First-principles data

crystal; space group; functional; result
tetragonal Sr2Pd4ZnSb3; P-4m2; DFT (r2SCAN); "Sb 5p PDOS per atom integrated over occupied states 3.9; centroid of the occupied Sb 5p PDOS (EF = 0) -3.24 eV"
orthorhombic Pr2SiO4Te; Pbcm; DFT (r2SCAN); "m*h,b 0.40 m_e; hole mass parallel to the c-axis 5.3 m_e; m*h,a 11 m_e"
monoclinic ThS2Br2; C2/m; r²SCAN+rVV10; barycentre of the filled part of the Br 4p band referenced to the valence band edge Ev -2.53 eV
trigonal BaSrZn2O2Se2; P3m1; r²SCAN shifted to the HSE06 gap; "optical absorption edge at 1 μm⁻¹ (direct transitions only) 3.16 eV; calculated E_onset − Eg 0.02 eV; optical absorption edge at 10 μm⁻¹ (direct transitions only) 3.68 eV; coefficient of direct absorption for 589 nm light 0.00 per μm; ideal PCE at 0.5 μm absorber thickness (direct transitions only) 3.0 %"